Calculations on monoclinic In4AsPSb2 [Pm, No. 6] with PBE yield a mixing energy relative to In2PSb and In2AsSb in the P3m1 structure of 0.028 meV atom⁻¹.